Simulation summary

Fe9CoPtPd intermetallic (space group Pm)
functional: MS2
remark: doubtful: it includes the strain energy of another functional's geometry
heat of formation: -0.06 eV/atom

1T-SnSe2 (space group P-3m1), +1% biaxial strain in the (0001) plane
functional: PET-OMat-S+D3(BJ) (machine-learned potential)
remark: without LO-TO splitting
highest Γ-point phonon frequency: 235 cm^-1

Zn3Ge3Sb4F4 (space group Imm2)
functional: PBE
ρ_calc: 5.330 g cm⁻³
average distance from each atom to its closest neighbor: 2.290 Å
unit-cell edge length a: 6.900 Å
lattice constant b: 8.267 Å
lattice constant c: 10.68 Å
mean Sb-site bond distance (CN = 4): 2.852 Å

Li6CdCl8 (lithium cadmium chloride) (space group Fm-3m)
functional: RPBE
heat of formation: -1.69 eV/atom

Al4TeSeS2 (space group P3m1)
functional: PBE+D3
hole effective mass (harmonic mean over directions): 0.305 m0

cubic HfO2 (space group Fm-3m)
functional: MS2
computed lowest direct bandgap: 3.880 eV
experiment: HfO2 (phase not stated): smallest direct gap 5.9 eV

HfTaC2 (space group P4/mmm)
functional: PBEsol
ρλ figure of merit for basal-plane transport: 10.17 10⁻¹⁶ Ω m²
ρ_0 × λ (∥ c): 8.951 10⁻¹⁶ Ω m²

hcp copper
functional: LDA
electronic density of states near the Fermi level (within about 0.2 eV): 0.313 states/eV per atom
average v_F: 10.15 10⁵ m/s